trigonal Bi$_{4}$In$_{3}$LiZn [P3m1], (11$\bar{2}$0) slab | r²SCAN+rVV10 | work function φ 4.16 eV
monoclinic C$_{4}$HfNb$_{5}$ [C2/m], (001) slab | DFT-r2SCAN | work function φ 3.24 eV
tetragonal AlLiPt$_{2}$ [I4/mmm], (001) slab | DFT-r2SCAN | work function φ 3.47 eV
MnCoSi [P-62m], (10-11) surface | DFT-r2SCAN | work function φ 4.24 eV
hexagonal CCr$_{2}$Ge [P6$_{3}$/mmc], (10$\bar{1}$2) slab, spin polarization neglected | DFT-PBEsol | work function φ 4.25 eV
modified-fluorite O$_{2}$Ru, (111) slab | DFT-r2SCAN | work function φ 5.67 eV [experiment: O2Ru (P42/mnm): work function = 4.9 eV]
Heusler Co$_{2}$FeGa, (110) slab | DFT-r2SCAN | work function φ 4.69 eV
NbNiSi [Cmcm], (112) surface | DFT-r2SCAN | work function φ 4.11 eV
rhombohedral Bi$_{2}$Hf$_{3}$Ta$_{3}$ [R32], (10$\bar{1}$1) slab | DFT-r2SCAN | work function φ 3.55 eV
ζ-Ta4C3 [R-3m], (10-14) surface | DFT-r2SCAN | work function φ 3.55 eV
tetragonal FeMnN$_{2}$ [I$\bar{4}$2d], (110) slab | DFT-r2SCAN | work function φ 4.49 eV
tetragonal Nb$_{2}$Ta [I4/mmm], (103) slab | DFT-r2SCAN | work function φ 4.65 eV
orthorhombic AsCoRh [Pnma], (101) slab | DFT-r2SCAN | work function φ 4.70 eV
tetragonal BNi$_{2}$ [I4/mcm], (112) slab, spin polarization neglected | DFT-r2SCAN | work function φ 4.88 eV
tetragonal Al$_{2}$As$_{4}$GaMn [I$\bar{4}$2m], (102) slab | DFT-r2SCAN | work function φ 5.23 eV
tetragonal Cr$_{2}$LaN$_{6}$Th$_{2}$ [I4/mmm], (110) slab | DFT-PBEsol | work function φ 3.45 eV
monoclinic Al$_{3}$CuMn$_{2}$ [C2/m], (11$\bar{2}$) slab | DFT-r2SCAN | work function φ 4.46 eV
monoclinic MoO2 [P21/c], (010) surface | DFT-r2SCAN | work function φ 5.46 eV [experiment: MoO2 (P21/c): work function = 5.9 eV (photoemission spectroscopy)]
tetragonal Fe$_{2}$LaSi$_{2}$ [I4/mmm], (001) slab, spin polarization neglected | DFT-PBEsol | work function φ 1.99 eV
orthorhombic Pd$_{2}$V [Immm], (031) slab | DFT-r2SCAN | work function φ 4.57 eV
tetragonal Co$_{2}$Zn$_{3}$ [I4/mmm], (001) slab | r²SCAN+rVV10 | work function φ 4.05 eV
trigonal FeMn$_{3}$Te$_{6}$ [P$\bar{3}$1c], (0001) slab | DFT-r2SCAN | work function φ 4.52 eV
Li2AgBi [Pnma], (201) surface | r²SCAN+D4 | work function φ 2.77 eV
orthorhombic LaZn$_{2}$ [Imma], (121) slab | DFT-r2SCAN | work function φ 3.22 eV